DFT results

crystal	space group	method	remark	result
In₂Si₄O₁₁	P-1	rVV10	doubtful	reciprocal of the direction-averaged inverse hole effective mass 5.943 m_e
AgBO₂	C2/m	DFT (LDA)	-	reciprocal of the direction-averaged inverse hole effective mass 1.943 m_e
Li₄AuNI₂	Immm	PBEsol+U	doubtful	reciprocal of the direction-averaged inverse hole effective mass 0.706 m_e
KLi2As	R3m	hybrid DFT (HSE06)	doubtful	reciprocal of the direction-averaged inverse hole effective mass 0.495 m_e
Sr2Ca2Mg2Sb3As	Cm	HISS	-	reciprocal of the direction-averaged inverse hole effective mass 0.400 m_e
intermetallic LiTaPtCd	F-43m	DFT (r2SCAN)	-	reciprocal of the direction-averaged inverse hole effective mass 0.391 m_e
Au₂GeSiS₄	Fmm2	DFT (LDA)	-	reciprocal of the direction-averaged inverse hole effective mass 0.483 m_e
MgGa₂O₃Se	P1	DFT (r2SCAN)	doubtful	reciprocal of the direction-averaged inverse hole effective mass 1.937 m_e
strontium thorium iodide (SrThI₆)	R-3	PBEsol+SOC	-	reciprocal of the direction-averaged inverse hole effective mass 1.003 m_e
Zn₂Cd₃S₃Te₂	C2	MVS	-	reciprocal of the direction-averaged inverse hole effective mass 0.458 m_e
indium gallium aluminum oxide (In₂GaAlO₆)	P-6m2	TASK	doubtful	reciprocal of the direction-averaged inverse hole effective mass 2.009 m_e
Zn₂SeTe	I-42d	DFT (PBEsol)	-	reciprocal of the direction-averaged inverse hole effective mass 0.220 m_e
RbNaTeI₆	P312	DFT (LDA)	doubtful	reciprocal of the direction-averaged inverse hole effective mass 3.080 m_e
TlK2InCl4	P2/m	DFT (LDA)	doubtful	reciprocal of the direction-averaged inverse hole effective mass 2.066 m_e
BaZnOPo	P6₃mc	DFT (PBEsol)	-	reciprocal of the direction-averaged inverse hole effective mass 0.198 m_e; isotropic shear modulus μ (Hill approximation) 20.96 GPa; Young's modulus E in the Hill approximation 54.17 GPa; elastic modulus C11 83.38 GPa; elastic modulus C12 42.77 GPa
barium aluminum molybdenum oxide (Ba₃Al₂MoO₉)	P-3m1	r²SCAN+D3(BJ)-ATM	doubtful	reciprocal of the direction-averaged inverse hole effective mass 1.335 m_e
CaNbSbO₆	Cm	MS1	doubtful	reciprocal of the direction-averaged inverse hole effective mass 2.624 m_e
sodium palladium platinum selenide (Na₄PdPtSe₄)	Cm	DFT (r2SCAN)	-	reciprocal of the direction-averaged inverse hole effective mass 1.145 m_e; maximum zone-centre phonon frequency ω_max of the modelled cell 235.4 cm-1; ΔH_mix relative to Na₂PtSe₂ (Cmc21) and Na₂PdSe₂ (Cmc21) 0.034 meV atom⁻¹
Cd₈SeTe₇	P-42m	N12	-	reciprocal of the direction-averaged inverse hole effective mass 0.141 m_e
magnesium cadmium zinc sulfide (MgCd₃Zn₃S₇)	R3m	r²SCAN+D4	-	reciprocal of the direction-averaged inverse hole effective mass 0.511 m_e
As2S2Te	R3m	vdW-DF2	-	reciprocal of the direction-averaged inverse hole effective mass 0.444 m_e
BaSr2O3	Immm	DFT (LDA)	-	reciprocal of the direction-averaged inverse hole effective mass 1.971 m_e
AlGaS3	Cc	WC	-	reciprocal of the direction-averaged inverse hole effective mass 1.345 m_e; ΔH_mix relative to Ga₂S₃ (Cc) and Al₂S₃ (Cc) 2.310 meV atom⁻¹
Pb2AlNbO6	I4/m	DFT (r2SCAN)	doubtful	reciprocal of the direction-averaged inverse hole effective mass 0.454 m_e